Simulation summary

crystal  symmetry  case  theory  remark  result
HgCd3Mg2Te6  Cm  -  LDA  -  harmonic average of the effective mass of holes over crystal directions 0.184 mₑ
Ag2MgSiO4  I-4  -  PBEsol  doubtful  harmonic average of the effective mass of holes over crystal directions 2.284 mₑ
HgCd5S6  Cm  -  GLLB-SC  -  harmonic average of the effective mass of holes over crystal directions 0.337 mₑ
PbSnSr2O6  I4/m  -  PBEsol  doubtful  harmonic average of the effective mass of holes over crystal directions 2.388 mₑ
bismuth tungsten oxide  Cmce  uniaxial strain ∥ [001]: +2%, transverse dimensions constant  PBE  doubtful  harmonic average of the effective mass of holes over crystal directions 1.914 mₑ
WTeMoO9  P-3m1  P-3m1 configuration, 100% heteroatomic pairs  PBEsol  doubtful  harmonic average of the effective mass of holes over crystal directions 1.513 mₑ
VCu3Se2S2  Cmm2  (010) biaxial strain, ε = +1.2%  r2SCAN  -  harmonic average of the effective mass of holes over crystal directions 0.655 mₑ; strain energy 1.343 meV/atom; average in-plane stress (σxx + σyy)/2 (tensile > 0) 0.998 GPa
ordered Mg0.2Zn0.8O  C2/m  -  r2SCAN+D4  doubtful  harmonic average of the effective mass of holes over crystal directions 0.891 mₑ
ordered ZnTe0.5S0.25Se0.25  Amm2  at 6 GPa  PBEsol  -  harmonic average of the effective mass of holes over crystal directions 0.225 mₑ
VTaLi2O6  R3  -  vdW-DF  -  harmonic average of the effective mass of holes over crystal directions 1.983 mₑ
Mg2SnSiO6  R3  -  PBE  doubtful  harmonic average of the effective mass of holes over crystal directions 2.142 mₑ
ordered GaTe0.5Se0.25S0.25  Pm  -  LDA  -  harmonic average of the effective mass of holes over crystal directions 0.242 mₑ